Simulation summary

| formula | space group | system | functional | net spin moment [μB per atom] |
|---|---|---|---|---|
| LiFeS₂O₈ | C2/m | 6 GPa | PBEsol | 0.4 |
| HfTaTiO6 | Imm2 | - | SCAN | 0.1 |
| MnFePdNi | P4mm | - | revTPSS | 1.9 |
| KEuHfMoO6 | F-43m | - | PBEsol | 0.7 |